Computed values

Q: What does r2SCAN+rVV10 give for GaEt3 adsorbed on bare monoclinic HfO2(001) (intact molecule, surface coverage 0.95 nm^-2) (remark: the surface is metastable, as it has a lower form)?
A: The shortest bond from adsorbate C to surface Hf is 2.53 Å, the shortest bond from adsorbate H to surface Hf is 2.25 Å, the shortest bond from adsorbate Ga to surface O is 1.96 Å, the largest Δr(Ga–C) upon adsorption is 0.158 Å and the largest Δr(C–H) upon adsorption is 0.013 Å.